Calculated properties

LaVGe$_3$ (21$\bar{3}$0) surface (P6$_3$/mmc)
functional: r2SCAN
work function φ: 4.07 eV

MnSn$_4$ (001) surface (I4/mmm)
functional: r²SCAN+rVV10
work function φ: 4.55 eV

WCoB (Pnma), (101) surface, no spin
functional: r2SCAN
work function φ: 4.88 eV

Ta$_2$Si (ditantalum silicide) (I4/mcm), (103) surface plane
functional: r2SCAN
work function φ: 4.13 eV